{"formula": "TaW2Mo", "sg": "Fm-3m, no. 225", "case": "(110)-oriented surface, 6.7 Å thick", "xc": "HSE06", "E_vac − E_F [eV]": 4.82}